First-principles data

Q: What does r²SCAN+rVV10 give for In2Mg2Se5 (P-3m1, no. 164)?
A: The mean Bader basin volume (Mg) is 6.2 Å³, the mean Bader basin volume (In) is 20.6 Å³ and the mean Bader basin volume (Se) is 35.3 Å³.

Task: estimate the r2SCAN result for CaPtSc (P4/nmm, no. 129).
Answer: mean Bader basin volume (Ca) 16.5 Å³, mean Bader basin volume (Sc) 12.2 Å³ and mean Bader basin volume (Pt) 45.2 Å³